Li2PbTiO4 (I-4m2), at 2 GPa
functional: DFT-PBE
lattice constant a: 4.103 Å
lattice constant c: 11.85 Å
density: 5.542 g/cm³
mean distance to the nearest neighbour: 2.077 Å
shortest distance from Ti to its first shell of neighbours: 1.965 Å
longest distance from Ti to its first shell of neighbours: 2.052 Å